According to PBE+D3(BJ), HfPtSe₄ (P2/m, monoclinic) ((100) in-plane biaxial strain of -2.4%) has a strain energy of 9.436 meV atom⁻¹ and a mean in-plane normal stress in the tension-positive convention of -2.699 GPa. At the PET-OMat-S (machine-learned potential) level, Fe₄CoNi (Pm, monoclinic) (applied [100]–[010] shear of +2.25%) shows a strain energy of 1.165 meV atom⁻¹ and a tangential stress of 1.447 GPa. At the rev-vdW-DF2 level, AlTiGeN (P-6m2) (-3% biaxial strain in the (0001) plane, other dimensions held) shows a strain energy of 20.87 meV atom⁻¹ and a mean in-plane normal stress in the tension-positive convention of -7.089 GPa. At the rigid-ion Morse (force field) level, ScAlO₃ (Cm, monoclinic) (under uniaxial strain of -0.8% in the [100] direction) shows a strain energy of 0.320 meV atom⁻¹ and a longitudinal stress in uniaxial tension (+) or compression (−) of -1.210 GPa. At the MACE-MPA-0 (machine-learned potential) level, a sheet of CoMoS2Se2 (-3% uniaxial strain in its plane, at right angles to a shortest lattice vector) shows a strain energy of 8.674 meV atom⁻¹ and a uniaxial membrane stress (negative in compression) of -2.916 N/m. At the PBE level, YScInN₃ (I4mm, tetragonal) ((100) in-plane biaxial strain of -2%) shows a strain energy of 12.27 meV atom⁻¹ and a mean in-plane normal stress in the tension-positive convention of -7.523 GPa. At the MACE-MPA-0+D3(BJ) (machine-learned potential) level, ordered LaCl₁.₅I₁.₅ (Amm2, orthorhombic) (+1.5% uniaxial deformation along [100], cell otherwise fixed) shows a strain energy of 1.142 meV atom⁻¹ and a longitudinal stress in uniaxial tension (+) or compression (−) of 0.726 GPa. At the PBEsol level, ordered Hf₀.₅Zr₀.₅SiO₄ (I4̄m2, tetragonal) (+2.4% uniaxial deformation along [100], cell otherwise fixed) shows a strain energy of 7.815 meV atom⁻¹ and a longitudinal stress in uniaxial tension (+) or compression (−) of 9.278 GPa. According to LDA, ordered Ga₀.₂Al₀.₈As (Imm2, orthorhombic) (under uniaxial strain of -0.5% in the [001] direction) has a strain energy of 0.138 meV atom⁻¹ and a longitudinal stress in uniaxial tension (+) or compression (−) of -0.373 GPa. According to PBE, ordered W₀.₅Mo₀.₅O₃ (Cmm2, orthorhombic) (under uniaxial strain of -1% in the [100] direction) has a strain energy of 0.679 meV atom⁻¹ and a longitudinal stress in uniaxial tension (+) or compression (−) of -1.472 GPa. At the PET-OMat-S (machine-learned potential) level, Ag₅AuIn₂ (C222, orthorhombic) (under uniaxial strain of +1.6% in the [010] direction) shows a strain energy of 0.662 meV atom⁻¹ and a longitudinal stress in uniaxial tension (+) or compression (−) of 0.642 GPa. According to r2SCAN+D3(BJ), ZrBr₄ (P2/c, monoclinic) ((001) in-plane biaxial strain of -1.5%) has a strain energy of 1.322 meV atom⁻¹ and a mean in-plane normal stress in the tension-positive convention of -0.395 GPa. According to PBEsol, ZnSO₄ (Pnma, orthorhombic) (under uniaxial strain of -0.8% in the [010] direction) has a strain energy of 0.303 meV atom⁻¹ and a longitudinal stress in uniaxial tension (+) or compression (−) of -0.677 GPa. At the PBEsol level, ZnGa₂Se₄ (Ama2, orthorhombic) (+1% equibiaxial strain in (001), other strain components zero) shows a strain energy of 0.886 meV atom⁻¹ and a mean in-plane normal stress in the tension-positive convention of 0.875 GPa. According to PBEsol, SrSi2 (P4132) (-4.5% biaxial strain in the (111) plane, other dimensions held) has a strain energy of 52.83 meV atom⁻¹ and a mean in-plane normal stress in the tension-positive convention of -8.947 GPa. According to PBEsol, Nb2TiWO8 (Cm) (+1.5% uniaxial strain along [001], other dimensions held) (remark: doubtful) has a strain energy of 2.438 meV atom⁻¹. According to PET-OMat-S (machine-learned potential), ordered Si₀.₅Ge₂.₅N₄ (Cc, monoclinic) ((001) in-plane biaxial strain of -2.4%) has a strain energy of 16.11 meV atom⁻¹ and a mean in-plane normal stress in the tension-positive convention of -8.756 GPa. According to PBEsol, ScTaO₄ (Cmc2₁, orthorhombic) (under uniaxial strain of +3% in the [010] direction) has a strain energy of 2.733 meV atom⁻¹ and a longitudinal stress in uniaxial tension (+) or compression (−) of 2.621 GPa. At the GFN1-xTB (tight binding) level, CuPt-ordered Ga₀.₅Al₀.₅As (under uniaxial strain of -3% in the [11̄00] direction) shows a strain energy of 5.157 meV atom⁻¹ and a longitudinal stress in uniaxial tension (+) or compression (−) of -2.363 GPa. At the LDA level, zinc-blende BP (F-43m) (-1.2% biaxial strain in the (110) plane) shows a strain energy of 5.339 meV atom⁻¹ and a mean in-plane normal stress in the tension-positive convention of -5.707 GPa. According to rev-vdW-DF2, ordered PdSe₁.₅S₀.₅ (P2₁, monoclinic) (under uniaxial strain of -0.5% in the [010] direction) has a strain energy of 0.182 meV atom⁻¹ and a longitudinal stress in uniaxial tension (+) or compression (−) of -0.684 GPa. According to rigid-ion Morse (force field), ordered Sn₀.₅Ge₀.₂₅Si₀.₂₅O₂ (P2/m, monoclinic) (+4.5% equibiaxial strain in (001), other strain components zero) has a strain energy of 68.09 meV atom⁻¹ and a mean in-plane normal stress in the tension-positive convention of 21.10 GPa. According to LDA, Ge₂As₂Te₅ (P3̄m1, trigonal) (under uniaxial strain of +1.5% in the [112̄0] direction) has a strain energy of 1.421 meV atom⁻¹ and a longitudinal stress in uniaxial tension (+) or compression (−) of 1.183 GPa. According to CHGNet 0.3.0 (machine-learned potential), ScGaAl2O6 (R3) (+2.4% biaxial strain in the (10-10) plane) has a strain energy of 9.641 meV atom⁻¹ and a mean in-plane normal stress in the tension-positive convention of 6.310 GPa.